DFT results

Task: estimate the r2SCAN meta-GGA result for CrFePd2Pt4 (P4/mmm).
Answer: D_calc 15.55 g/cm³, mean nearest-neighbour (NN) spacing 2.740 Å, unit-cell edge length a 5.497 Å, unit-cell edge length c 3.892 Å, mean bond length at the Pt site for 12-fold coordination 2.750 Å and mean bond length at the Pd site for 12-fold coordination 2.750 Å

Task: estimate the r2SCAN meta-GGA result for a (1 1 0)-oriented BiCsNa2 surface (Fm-3m) (8.6 Å film).
Answer: E_vac − E_CBM 2.8 eV

Q: What does HSE06 hybrid DFT give for a (0 1 0)-oriented AlAs2In3N2 surface (Cm) (7.3 Å film)?
A: The E_vac − E_CBM is 4.4 eV.

Task: estimate the BLYP result for a (1 0 0)-oriented HRbS surface (Cmcm) (7.3 Å film).
Answer: ionization energy 4.0 eV

Task: estimate the r²SCAN+rVV10+SOC result for Hf-site Zr in BHfRh3 (Pm-3m) (1 in 7).
Answer: substitution energy 0.1 eV

Q: What does TM give for HfZrBi (I4mm)?
A: The calculated bandgap energy is 0.0 eV.

Task: estimate the MACE-MPA-0 (machine-learned potential) result for a neutral Ga vacancy (site 3 of 3) in In4Ga3Sb7 (Imm2) (28-atom cell, from the pure elements).
Answer: ΔEf 1.6 eV

Task: estimate the DFT-LDA result for a (1 0 0)-oriented Ag2CaGeSi surface (I4mm) (8.5 Å film).
Answer: electron work function 4.2 eV